DFT results

Formula	Symmetry	Case	Functional	Remark	Result
gallium nitride (GaN)	P63mc	periodically ordered alloy containing 1 Be_Ga per 8 Ga lattice sites, wurtzite, charge-neutral Ga7BeN8 supercell, space group P3m1, uniaxial tension along [0001], other stress components relaxed	RPBE	-	true tensile stress (at 1% tensile strain) 2.86 GPa; true tensile stress (at 2.5% tensile strain) 7.13 GPa; true tensile stress (at 5% tensile strain) 13.9 GPa; true tensile stress (at 6.2% tensile strain) 16.9 GPa; true tensile stress (at 7.5% tensile strain) 19.5 GPa; true tensile stress (at 8.1% tensile strain) 20.4 GPa
Si	Fd-3m	ordered alloy with C on 1 of 16 Si sites, neutral Si15C cell of symmetry F-43m, in tension along [111], other stresses relaxed	PBEsol	the structure may change to another form before the highest stress	true tensile stress (at 22.5% tensile strain) 16.2 GPa
aluminum nitride (AlN)	P63mc	wurtzite-type, uniaxial tension along [2-1-10] superimposed on a constant 8 GPa hydrostatic pressure, other stresses relaxed, stress and strain excluding the hydrostatic preload	RPBE	-	true tensile stress (at 15% tensile strain) 30.3 GPa; true tensile stress (at 15.6% tensile strain) 30.1 GPa; true tensile stress (at 15.9% tensile strain) 30.1 GPa
gallium arsenide (GaAs)	F-43m	under [211] uniaxial tensile stress	r2SCAN	-	true tensile stress (at 1% tensile strain) 1.20 GPa; true tensile stress (at 2.5% tensile strain) 2.97 GPa; true tensile stress (at 5% tensile strain) 5.70 GPa; true tensile stress (at 7.5% tensile strain) 8.15 GPa; true tensile stress (at 10% tensile strain) 10.2 GPa; true tensile stress (at 12.5% tensile strain) 11.9 GPa
tungsten disilicide (WSi2)	I4/mmm	C11b structure, [100] tension at a constant hydrostatic pressure of 4 GPa, other stress components relaxed, stress and strain relative to the hydrostatic state	r2SCAN	-	true tensile stress (at 1% tensile strain) 4.29 GPa; true tensile stress (at 2.5% tensile strain) 10.2 GPa; true tensile stress (at 5% tensile strain) 19.1 GPa; true tensile stress (at 7.5% tensile strain) 26.7 GPa; true tensile stress (at 10% tensile strain) 33.2 GPa; true tensile stress (at 12.5% tensile strain) 38.8 GPa
CoSi2	Fm-3m	fluorite-type structure, under a constant hydrostatic tension of 2 GPa, in tension along [100], other stresses relaxed, stress and strain counted from the hydrostatic state	r2SCAN	run without spin, though a magnetic state lies lower at the highest stress; past the first instability in r2SCAN	true tensile stress (at 60% tensile strain) 40.3 GPa; true tensile stress (at 62.5% tensile strain) 39.9 GPa; true tensile stress (at 65% tensile strain) 39.4 GPa
germanium (Ge)	Fd-3m	periodically ordered alloy containing 1 Sn_Ge per 2 Ge lattice sites, cell formula GeSn, SG F-43m, charge 0, tensile axis [111], other σij = 0	RPBE	-	true tensile stress (at 1% tensile strain) 0.75 GPa; true tensile stress (at 2.5% tensile strain) 1.89 GPa; true tensile stress (at 5% tensile strain) 3.70 GPa; true tensile stress (at 7.5% tensile strain) 5.27 GPa; true tensile stress (at 10% tensile strain) 6.56 GPa; true tensile stress (at 12.5% tensile strain) 7.45 GPa
indium phosphide (InP)	F-43m	uniaxial strain ⊥ (111), zero transverse strain	RPBE	-	true tensile stress (at 15% tensile strain) 8.97 GPa; true tensile stress (at 16.5% tensile strain) 8.70 GPa; true tensile stress (at 18% tensile strain) 8.18 GPa
molybdenum disilicide (MoSi2)	I4/mmm	structure type C11b, tensile axis [100], superposed hydrostatic tension held at 2 GPa, other stresses relaxed, hydrostatic state taken as zero stress and strain	RPBE	-	true tensile stress (at 1% tensile strain) 3.33 GPa; true tensile stress (at 2.5% tensile strain) 8.03 GPa; true tensile stress (at 5% tensile strain) 15.1 GPa; true tensile stress (at 7.5% tensile strain) 21.1 GPa; true tensile stress (at 10% tensile strain) 26.3 GPa; true tensile stress (at 12.5% tensile strain) 30.5 GPa
tantalum (Ta)	Im-3m	relaxed [100] tensile loading at a fixed hydrostatic pressure of 4 GPa, with the pressurized crystal as the stress and strain reference	RPBE	-	true tensile stress (at 1% tensile strain) 1.37 GPa; true tensile stress (at 2.5% tensile strain) 3.42 GPa; true tensile stress (at 5% tensile strain) 6.53 GPa; true tensile stress (at 7.5% tensile strain) 8.84 GPa; true tensile stress (at 10% tensile strain) 10.9 GPa; true tensile stress (at 12.5% tensile strain) 12.4 GPa
TiN	Fm-3m	under a constant hydrostatic pressure of 4 GPa, in tension along [111], other stresses relaxed, stress and strain counted from the hydrostatic state	RPBE	past the first instability in r2SCAN	true tensile stress (at 47.5% tensile strain) 99.4 GPa